Simulation summary

When a (001)-oriented surface of Ca4Pd4Si3 (C2/c) (top layer Pd, then Si) is calculated with r2SCAN meta-GGA, the surface energy is 1.00 J/m^2.
When a (0001)-oriented surface of ErMg2 Laves phase (top layer a half-occupied layer of Mg, then Er) is calculated with r2SCAN meta-GGA, the surface energy is 1.10 J/m^2.
When a (110)-oriented surface of Co4Pt (I4/m) (top layer Co, then Co and Pt) is calculated with r2SCAN meta-GGA, the surface energy is 2.47 J/m^2.
We ran r²SCAN+U+rVV10 on a (10-11)-oriented surface of CdCl2-type nickel diiodide (R-3m) (top layer I, then Ni) and found that its surface energy is 0.33 J/m^2.
When a (103)-oriented surface of PuCo2Si2 (I4/mmm) (top layer Co, then Si) is calculated with r2SCAN meta-GGA, the surface energy is 1.72 J/m^2.
When the (010) surface of Ca6Ag3Ge5 (Cm) (ending in Ca6Ag3Ge5 over Ca6Ag3Ge5) is calculated with r2SCAN meta-GGA, the surface energy is 1.05 J/m^2.
We ran r2SCAN meta-GGA on the (001) surface of LiPrO2 (P21/c) (ending in O over LiPrO) and found that its surface energy is 1.23 J/m^2.
When a (011)-oriented surface of Cs2CrH4F10 (P21/c) (top layer HF (out of HF2), then F (out of HF2) and CsH2F) is calculated with r²SCAN+U, the surface energy is 0.15 J/m^2.
When a (111)-oriented surface of Ba2LaInSe4 (P2/m) (top layer Se, then Ba2LaInSe2) is calculated with r²SCAN+rVV10, the surface energy is 0.40 J/m^2.
We ran r2SCAN meta-GGA on the (101) surface of UPdGe (Pnma) (ending in U2PdGe over PdGe) and found that its surface energy is 1.21 J/m^2.
We ran r2SCAN meta-GGA on a (111)-oriented surface of AuCu3-type NpPd3 (top layer NpPd3, then NpPd3) and found that its surface energy is 1.41 J/m^2.
We ran r²SCAN+rVV10 on a (110)-oriented surface of PbTe3 (P4/nmm) (top layer PbTe3, then PbTe3) and found that its surface energy is 0.25 J/m^2.
We ran r2SCAN meta-GGA on the (101) surface of Sc2RuZn2 (I4/mmm) (ending in Sc over Zn) and found that its surface energy is 1.84 J/m^2.
When a (010)-oriented surface of C2H5KN3O3PS2 (P-1) (top layer H, then HO) is calculated with r²SCAN+rVV10, the surface energy is 0.26 J/m^2.
When a (010)-oriented surface of barium tellurite (P21/m) (top layer O, then BaTeO) is calculated with r2SCAN meta-GGA, the surface energy is 0.46 J/m^2.
When a (100)-oriented surface of full-Heusler ScNi2Sn (top layer a half-occupied layer of Ni, then ScSn) is calculated with r2SCAN meta-GGA, the surface energy is 1.78 J/m^2.
We ran r2SCAN meta-GGA on the (130) surface of BaZrGeO5 (C2/c) (ending in 2 O over O) and found that its surface energy is 1.13 J/m^2.
We ran r2SCAN meta-GGA on the (010) surface of Ni2GeSi (Pmn21) (ending in Ge over 2 Ni) and found that its surface energy is 1.88 J/m^2.
We ran r2SCAN meta-GGA on a (010)-oriented surface of Mg8Pd2Zn (C2/m) (top layer Mg8Pd2Zn, then Mg8Pd2Zn) and found that its surface energy is 0.95 J/m^2.
When a (010)-oriented surface of CaSn2O5 (P-1) (top layer O, then O and Ca) is calculated with r2SCAN meta-GGA, the surface energy is 1.34 J/m^2.
When a (100)-oriented surface of Ti4CO (I41md) (top layer Ti, then Ti2CO) is calculated with r2SCAN meta-GGA, the surface energy is 2.55 J/m^2.
When a (11-20)-oriented surface of Sr2RuIrO6 (R-3) (top layer 2 O, then O) is calculated with r2SCAN meta-GGA, the surface energy is 1.23 J/m^2.
We ran r2SCAN meta-GGA on a (010)-oriented surface of AuScSnSeS2 (Cmcm) (top layer Sn, then Au) and found that its surface energy is 0.24 J/m^2.
When the (011) surface of Ba3Al2Si2 (Immm) (ending in half a plane of Ba over Ba and Si) is calculated with r2SCAN meta-GGA, the surface energy is 0.78 J/m^2.